First-principles data

| crystal | space group | system | functional | remark | result |
|---|---|---|---|---|---|
| orthorhombic Pd2Ta | Immm | (010) surface, film thickness 5.8 Å | DFT (PBEsol) | - | mean density of states in a window of roughly ±0.2 eV centred on EF 1.087 states/eV per atom |
| Pt3GeBi5 | - | (10-10) film, about 11 Å thick (on the ordered crystal's own axes), with Sb for the outermost Bi | DFT (r2SCAN) | doubtful | mean density of states in a window of roughly ±0.2 eV centred on EF 0.513 states/eV per atom |
| tetragonal NiPt2 | I4_1/amd | (001) surface, film thickness 22.8 Å | vdW-DF-C09 | - | mean density of states in a window of roughly ±0.2 eV centred on EF 1.604 states/eV per atom; spin polarization near EF -47.17 %; maximum site-projected spin moment 0.815 μB |
| monoclinic IrV9 | C2/m | (110) surface, film thickness 7.9 Å | r2SCAN+SOC | - | mean density of states in a window of roughly ±0.2 eV centred on EF 1.263 states/eV per atom |
| trigonal Ru3Nb2Ti | P-3m1 | - | HSE12 | - | mean density of states in a window of roughly ±0.2 eV centred on EF 0.620 states/eV per atom |
| orthorhombic V3C2 | Cmcm | - | hybrid DFT (HSE06) | - | mean density of states in a window of roughly ±0.2 eV centred on EF 0.325 states/eV per atom |
| tetragonal CuTiSb | I4/mmm | - | DFT (PBEsol) | - | mean density of states in a window of roughly ±0.2 eV centred on EF 0.551 states/eV per atom |
| tetragonal ZrScSi | P4/nmm | - | DFT (r2SCAN) | - | mean density of states in a window of roughly ±0.2 eV centred on EF 0.643 states/eV per atom |
| monoclinic HgLi2HF6 | C2/m | - | HSE03+SOC | - | mean density of states in a window of roughly ±0.2 eV centred on EF 0.290 states/eV per atom |
| orthorhombic In2AgNi | Imm2 | (010) surface, film thickness 4.3 Å | HISS | doubtful: the cells may differ in a second way, such as a distortion that only some of them made, so their differences needn't come from the stated change | mean density of states in a window of roughly ±0.2 eV centred on EF 0.505 states/eV per atom |
| Pd4Ni2Ge2Si | Amm2 | (010) surface, 16.3 Å film | DFT (r2SCAN) | - | mean density of states in a window of roughly ±0.2 eV centred on EF 0.307 states/eV per atom |
| rhombohedral Mo3Ti4 | R-3m | (10-11) surface, film thickness 11.3 Å | r2SCAN+SOC | - | mean density of states in a window of roughly ±0.2 eV centred on EF 1.391 states/eV per atom |
| Cu5Sb | - | thin (010)-oriented layer, around 8 Å in thickness | DFT (LDA) | doubtful | mean density of states in a window of roughly ±0.2 eV centred on EF 0.228 states/eV per atom |
| MoPt2 | Immm | (100) surface, 9.6 Å film | vdW-DF3-opt1 | - | mean density of states in a window of roughly ±0.2 eV centred on EF 0.650 states/eV per atom |
| orthorhombic Ag3CaSr | Cmcm | (001) surface, film thickness 9.3 Å | v2-sregTM | - | mean density of states in a window of roughly ±0.2 eV centred on EF 0.527 states/eV per atom |
| Sc2PtPdGa4 | Amm2 | (010) surface, 6.3 Å film | DFT (r2SCAN) | - | mean density of states in a window of roughly ±0.2 eV centred on EF 0.679 states/eV per atom |